First-principles data

Crystal & Space group & Method & Result \\
\hline
B1 Co1 Pt1 Y2 & P4/mmm, #123 & PBEsol & lowest optical phonon at the zone centre (negative if imaginary) -32.05 cm⁻¹ \\
Ag1 As3 Ge1 Si1 & P1, #1 & HSE06 & density of states within about 0.4 eV of the Fermi level 0.083 states/eV per atom \\
Hf1 O4 W1 & Cmmm, #65 & PBEsol & formation energy -2.53 eV/atom \\
At3 Ca1 Cs1 & P6$_{3}$/mmc, #194 & PBEsol & mean electronic relative permittivity 4.111; long-wavelength refractive index (mean over directions) 2.028; birefringence (extraordinary less ordinary index) -0.022 \\